compound; space group; case; theory; result
SnYLaBaOS; P4/nmm; -; r2SCAN+rVV10; "mass density 5.48 g/cm³; atomisation energy per atom 5.61 eV/atom; total density of states (TDOS) at EF 0.115 per eV per atom"
ordered Mg₀.₇₅Cd₀.₂₅Te; P-4m2; (113) surface; r2SCAN meta-GGA; γ_surf 0.4 J/m²